DFT results

Compound  Symmetry  Theory  DOS within ~0.2 eV of EF [states/eV per atom]  Spin polarisation near the Fermi level [%]  Maximum local spin moment [Bohr magnetons]
Co2Fe4NiPt  Amm2  DFT-PBE  0.818  -61.91  2.756